With r2SCAN meta-GGA, we obtain for the (010) surface plane of orthorhombic intermetallic Ti2Pt3 (Cmcm) an E_surf of 1.66 J/m².
With r2SCAN meta-GGA, we obtain for a neutral Zn vacancy in PrPt2Zn4 (P42/mnm) (Zn-rich) a formation energy of 1.36 eV.
With r2SCAN+rVV10, we obtain for Bi5S7 (C2/m) a modulus of rigidity of 15 GPa and a modulus of elasticity of 40 GPa.
Calculations on neutral V(O) in rhombohedral Co10Ge3O16 (R-3m) (μ_O at the O-rich limit) with r2SCAN meta-GGA yield a formation energy of 3.83 eV.
Calculations on monoclinic barium lead hafnium oxide (Ba15PbHf16O48) (Cm) with GGA-PBEsol yield a calculated E_gap of 3.64 eV.
Calculations on Fe(Cu) in orthorhombic CuGaSeTe (I2_12_12_1) with the study of a defect (r2SCAN+rVV10, against HSE06's band edges) yield a formation energy of the defect with the Fermi level at mid-gap, under growth conditions that favour it of 0.65 eV.
With r2SCAN meta-GGA, we obtain for rhombohedral intermetallic Ca3MgPt8 (R3m) (elements: metals) a formation energy E_f of the most favorable swap defect between two different elements of 0.09 eV.
Calculations on the (110) surface plane of B20 CoGe with RPBE yield a DFT (RPBE) adsorption energy for C* of 2.089 eV, an adsorption energy of CH3 calculated with the RPBE functional of 0.76 eV and an energy of adsorption of C minus that of CH3 using the Hammer–Hansen–Nørskov revised PBE (RPBE) functional of 1.33 eV.
With HSE06 hybrid DFT, we obtain for monoclinic silver bismuth molybdenum oxide (AgBiMo2O8) (C2/m) a calculated E_gap of 3.10 eV.
With r2SCAN, against HSE06's band edges, we obtain for Sr(Y) in alpha-O7Si2Y2 (P-1) an acceptor energy level E_A measured from the top of the valence band of 1.35 eV and an ionisation energy of the defect's deepest level with respect to the closer band edge of 1.35 eV.
With DFT-LDA, we obtain for the (130) surface plane of monoclinic GeSiTi (C2/c) an electron work function of 4.38 eV.
Calculations on trigonal lanthanum copper cadmium phosphide (LaCuCdP2) (P3m1) with the study of doping limits (r2SCAN, against HSE06's band edges) yield an E_C − E_F at the n-type doping limit of -0.098 eV and a p-type doping limit above the VBM of 0.39 eV.
Calculations on Hf3Co2In3 (Cmcm) with r2SCAN meta-GGA yield a mass density of 10.66 g/cc, a formation energy ΔE_cp relative to the most competing phases of 253 meV atom⁻¹, an atomization energy per atom of 4.56 eV atom⁻¹ and a D(E_F) of 0.70 per eV per atom.
With r2SCAN meta-GGA, we obtain for the (111) surface plane of CaGeO3 perovskite (Pnma) (remark: from the mean of two faces 0.5 eV apart; about 1.1 eV more on a face of like energy) an IE (semilocal DFT) of 6.10 eV and an electron affinity (semilocal DFT) of 3.13 eV.
Calculations on cubic zirconium palladium antimonide (Zr3Pd3Sb4) (I-43d) with HSE06+D3 yield a calculated E_gap of 0.83 eV.
With r2SCAN+U, we obtain for cubic lanthanum manganese gallium oxide (LaMn3Ga4O12) (Im-3) a calculated E_gap of 2.99 eV.
Calculations on orthorhombic bismuth magnesium indium oxide (Bi16Mg7InO48) (Fmmm) with r2SCANh yield a volume of 12.7 Å³/atom.
With r2SCAN meta-GGA, we obtain for Ag2HgSiSe3S (P1) a modulus of rigidity of 14 GPa and a modulus of elasticity of 38 GPa.
With r2SCAN+rVV10, we obtain for tetragonal praseodymium scandium silicide (PrScSi) (I4/mmm) a mass density of 4.80 g/cc, a formation energy ΔE_cp relative to the most competing phases of -29 meV atom⁻¹ and a D(E_F) of 0.51 per eV per atom.
With r2SCAN meta-GGA, we obtain for orthorhombic yttrium palladium silicide (Y3PdSi2) (Pnma) a mass density of 5.18 g/cc, a formation energy ΔE_cp relative to the most competing phases of 6 meV atom⁻¹, an atomization energy per atom of 5.20 eV atom⁻¹ and a D(E_F) of 0.46 per eV per atom.
With r2SCAN meta-GGA, we obtain for orthorhombic intermetallic MnCoAl5 (Cmcm) (elements: metals) a formation energy E_f of the most favorable swap defect between two different elements of 0.08 eV.
With r2SCAN meta-GGA, we obtain for tetragonal intermetallic PdPb2 (I4/mcm) a mass density of 12.20 g/cc, a formation energy ΔE_cp relative to the most competing phases of -2 meV atom⁻¹, an atomization energy per atom of 3.46 eV atom⁻¹ and a D(E_F) of 0.50 per eV per atom.
Calculations on hexagonal GeNNa (P6_3mc) with HSE06 hybrid DFT yield a calculated smallest direct gap of 3.01 eV and a calculated energy gap including spin-orbit interaction of 2.65 eV.
With r2SCAN meta-GGA, we obtain for tetragonal intermetallic La2ZnBi4 (P-4m2) a modulus of rigidity of 30 GPa and a modulus of elasticity of 75 GPa.